Computed values

HSE06+D3(BJ) predicts that a neutral Br vacancy (next to 1 Ca and 2 Hg) in Ca2HgBr6 (C2/m) (27-atom cell) has a computed largest gap near EF of 2.343 eV and a computed HOMO-LUMO energy gap ΔEHL of 0.000 eV.

GAM predicts that TiNbAlN (P-6m2) has an average DOS within approximately ±0.2 eV of the Fermi level of 0.444 states/eV per atom.

PET-OMat-S (machine-learned potential) gives ScTa2Ru (Immm) a polycrystalline shear modulus in the Voigt-Reuss-Hill approximation of 74.25 GPa, an aggregate Young's modulus Y (VRH) of 193.3 GPa, a Poisson's ratio (Hill) of 0.302, a speed of sound (longitudinal, polycrystalline) of 4.678 km/s, a vt (polycrystal) of 2.493 km/s and a θD^el of 318.5 K.

HSE06 gives Sn substituting for Mg (14-fold site) in Mg4Rh2AuCu (R-3m) (1 in 16) (remark: doubtful: it includes the strain energy of another functional's geometry) a substitutional energy of -0.22 eV.

PET-MAD-S 1.6 (machine-learned potential) predicts that Ca3Ga2Ge4 (C2/m) has a frequency of the lowest Γ-point optical mode (negative values denote imaginary frequencies) of 66.80 cm-1.

PBEsol gives a S substitutional on O (S_O) (site 4 of 5) in pseudowollastonite-type SrSiO3 (1 of 18 replaced) a substitutional energy of 3.27 eV.

r2SCAN+SOC gives Ge substituting for C in LuB2C (Pbam) (1 in 8) an average DOS within approximately ±0.4 eV of the Fermi level of 0.173 states/eV per atom.

PBEsol predicts that the (110) surface of MnRu5Al4 (P4/mmm) (4.2 Å film) has a magnetization M of 0.37 Bohr magnetons per atom.

HSE06 predicts that La7Ir3 (P63mc) has an average DOS within approximately ±0.4 eV of the Fermi level of 0.877 states/eV per atom.

r2SCAN+rVV10 predicts that the Ti2NbIn(110) surface (Fm-3m) (9.2 Å thick) has an electron work function of 4.43 eV.

r²SCAN predicts that a neutral Cl vacancy in a sheet of AgBrCl (36-atom cell) has an average DOS within approximately ±0.4 eV of the Fermi level of 0.748 states/eV per atom.

r2SCAN+rVV10 gives a Si substitutional on P (Si_P) in BaMnP2S8 (P-3) (1 of 6 replaced) a net spin magnetic moment per cell of 8 μB and a maximum spin magnetic moment on a single atom of 3.110 μB.

r²SCAN gives PbCdSn2Se4 (C2/m) a computed bandgap of 0.57 eV.

PBEsol gives NaLi2InF6 (R3) a computed largest gap near EF of 5.305 eV and a computed HOMO-LUMO energy gap ΔEHL of 5.305 eV.

mBEEF predicts that an ultrathin sheet of TiSnPt2Se8 (Cm) (1 ML) has an electron affinity (EA) of 4.98 eV.

Measurements on LiSrBO3 (P21/c) find an optical gap of 5.81 eV (powder, sol-gel phosphor host, Gd-doped samples studied, diffuse reflectance). PBEsol predicts that a Ge substitutional on B (Ge_B) in LiSrBO3 (P21/c) (1 of 4 replaced) has a computed largest gap near EF of 2.709 eV and a computed HOMO-LUMO energy gap ΔEHL of 0.607 eV.

PET-MAD-S 1.6 (machine-learned potential) gives Y2ZnIn (P4/mmm) an average volume per atom of 24.6 Å^3/atom.

PBEsol gives NbPdGa (I4mm) (remark: without LO-TO splitting) a highest optical phonon frequency at Γ of 245 cm-1.

WC predicts that the YPd2Ga(110) surface (Pnma) (7.6 Å thick) has a computed bandgap of 0.00 eV.

PBEsol gives a slab cut parallel to the (110) plane of Nb4VC5 (~9 Å thick ({321} of the parent cubic lattice)) a computed bandgap of 0.00 eV.

PET-OMat-S (machine-learned potential) gives Tl5Cl3Br2 (C2/m) (remark: without LO-TO splitting) a highest optical phonon frequency at Γ of 138 cm-1.

r²SCAN predicts that a Pb substitutional on Ga (Pb_Ga) in BaZn3Ga4 (P4/mmm) (1 of 16 replaced) has a substitutional energy of 0.32 eV.

RS-DDH gives Mg substituting for Al (site 1 of 2) in Ga3Al2N4P (Cm) (1 in 6) (remark: doubtful) a computed largest gap near EF of 0.753 eV, a net spin magnetic moment per cell of 0.000 μB and a maximum spin magnetic moment on a single atom of 0.000 μB.

optB88-vdW gives neutral interstitial H (H_i) in CaCoS2O8 (C2/m) (36-atom host supercell) a net spin magnetic moment per cell of 8 μB and a maximum spin magnetic moment on a single atom of 2.430 μB.